## Ta2VSiC4 [P3m1, trigonal]
DFT-PBEsol results
bulk modulus: 213 GPa

## NbWTi2C4 [R3m]
DFT-PBEsol results
bulk modulus: 308 GPa

## PdCu2In [P4/mmm, tetragonal]
DFT (r2SCAN) results
bulk modulus: 141 GPa

## Cr3MnIn2 [P4mm, tetragonal]
DFT-PBEsol results
remark: doubtful
bulk modulus: 102 GPa

## In2Al5Sb7 [R3m, rhombohedral]
DFT (r2SCAN) results
bulk modulus: 52 GPa

## Rb2K2CdP2 [R-3m, rhombohedral]
PET-OMat-S (machine-learned potential) results
bulk modulus: 14 GPa

## BeHg3S4 [I-42m, tetragonal]
DFT-PBEsol results
bulk modulus: 68 GPa

## TiSn3C4 [P3m1]
DFT-PBEsol results
bulk modulus: 143 GPa

## Nb2VC3 [P-3m1, trigonal]
PET-OMAD-S (machine-learned potential) results
bulk modulus: 283 GPa

## Zn6S3Se2Te [P31m]
PET-OMat-S (machine-learned potential) results
bulk modulus: 58 GPa

## In5P4Sb [Imm2]
DFT-PBEsol results
bulk modulus: 60 GPa

## HfTaGe [Fmmm, orthorhombic]
DFT-PBEsol results
bulk modulus: 175 GPa

## FrRbKH3 [C2/m, monoclinic]
PET-MAD-S 1.6 (machine-learned potential) results
bulk modulus: 14 GPa

## CsK2Br3 [I4/mmm]
SevenNet-l3i5 (machine-learned potential) results
bulk modulus: 12 GPa

## YGe2TaO8 [I-4m2]
PET-OMat-S (machine-learned potential) results
bulk modulus: 183 GPa

## Hf2Ta3WC6 [P-3m1]
DFT-PBEsol results
bulk modulus: 318 GPa

## ordered TiPtPdIn0.5Al0.5 [P-4m2, tetragonal]
MACE-MPA-0 (machine-learned potential) results
remark: doubtful: it relaxed to a cell whose proportions differ from the given one's by over 8%
bulk modulus: 150 GPa

## Cu2ZnCl4 [I-42m]
DFT-PBEsol results
bulk modulus: 24 GPa

## RbTaOI2Br2 [C2, monoclinic]
HSE06+D3(BJ) results
bulk modulus: 21 GPa

## YPd2Si2 [I4/mmm, tetragonal]
PET-OMAD-S (machine-learned potential) results
bulk modulus: 134 GPa

## W8NbMo [P-1, triclinic]
PET-OMat-S (machine-learned potential) results
bulk modulus: 276 GPa

## NaAlSi [P4/nmm]
PET-OMAD-S (machine-learned potential) results
bulk modulus: 38 GPa

## YPd6Sb [P4/mmm, tetragonal]
DFT-PBEsol results
bulk modulus: 162 GPa

## CoNiAgCu [Pmm2, orthorhombic]
PET-OMat-S (machine-learned potential) results
bulk modulus: 143 GPa

## InAl2PAs2 [I-4m2, tetragonal]
DFT (LDA) results
bulk modulus: 75 GPa

## NiNbAl2 [P4/mmm, tetragonal]
DFT (r2SCAN) results
bulk modulus: 160 GPa

## In4GeS3 [I4/mmm, tetragonal]
HSE12 results
bulk modulus: 69 GPa

## Mo2Se3Te [P-6m2]
r²SCAN+D3(BJ) results
bulk modulus: 49 GPa

## Nb4Cu [C2/m]
DFT-PBEsol results
bulk modulus: 172 GPa

## RuCoNiAl3 [P4mm, tetragonal]
hybrid DFT (HSE06) results
bulk modulus: 194 GPa

## MgPbF6 [Fm-3m]
DFT-PBEsol results
bulk modulus: 72 GPa

## NbRu2Ni [P4/mmm]
hybrid DFT (HSE06) results
bulk modulus: 282 GPa